Computed values

We ran r2SCAN+rVV10 on YSc₂In₃Se₆ in C2/m and found that its Y RMS displacement per axis at 0 K is 0.041 angstrom, its Sc RMS displacement per axis at 0 K is 0.049 angstrom, its In RMS displacement per axis at 0 K is 0.058 angstrom and its Se RMS displacement per axis at 0 K is 0.045 angstrom.